tetragonal V₂Sb (I4/mmm) by r²SCAN → density 6.77 g/cm³, energy above competing phases -6 meV/atom, cohesive energy 4.22 eV/atom, states at Fermi level 0.38 per eV per atom
orthorhombic Na₂GeO₃ (Cmc2₁) by r²SCAN+rVV10 → density 3.40 g/cm³, energy above competing phases -52 meV/atom, cohesive energy 4.46 eV/atom; vs lab value: density = 3.31 g/cm³ (orthorhombic)
rhombohedral In₆MoO₁₂ (R3̄) by r²SCAN → density 6.94 g/cm³, energy above competing phases 32 meV/atom, cohesive energy 4.72 eV/atom
hexagonal GeW₂AsSe₄ (P6̄) by r²SCAN → density 7.40 g/cm³, energy above competing phases 8 meV/atom, cohesive energy 4.57 eV/atom